| Formula | Space group | Theory | Formation enthalpy [eV/atom] |
|---|---|---|---|
| orthorhombic ScZrMnAl2Si | No. 36 | DFT-r2SCAN | -0.6 |
| orthorhombic BiAuO3 | No. 62 | HSE06+D3 | -0.5 |
| WFe42Ge13As2 | I4mm | DFT-r2SCAN | 0.0 |
| MgInSbTe | Pmn21 | DFT-r2SCAN | -0.6 |
| monoclinic CsScTe4 | No. 15 | r²SCAN+rVV10 | -0.9 |
| SrAu2F8 | I-4 | r²SCAN+rVV10 | -2.1 |
| hexagonal RaTcO3 | No. 194 | DFT-r2SCAN | -2.3 |
| tetragonal KNaSr3Ir8Si8 | No. 107 | r²SCAN+rVV10 | -0.8 |
| Sm2Ir2O7 | Fd-3m | DFT-r2SCAN | -2.2 |
| monoclinic GeTeO5 | No. 14 | r²SCAN+rVV10 | -1.3 |
| KTi3Nb2N6 | P-3m1 | DFT-r2SCAN | -1.4 |
| hexagonal FeGe | P6/mmm | DFT-r2SCAN | 0.0 |
| triclinic PbSn3Nb4O12F4 | No. 2 | r²SCAN+rVV10 | -2.6 |
| orthorhombic ZrMo2N4 | No. 60 | DFT-r2SCAN | -1.1 |
| triclinic Ag16FeAl7B8O32 | No. 1 | DFT-r2SCAN | -1.8 |
| trigonal K3Ba70(BO3)24P23 | No. 147 | DFT-r2SCAN | -2.5 |